reaction of adsorbed EtCp with adsorbed O to form cyclo[C(CHCH3)CHCHCHCH]* and OH* on the Ru(10-11) surface by RPBE//rev-vdW-DF2 -> E_act vs. separately adsorbed reactants 1.27 eV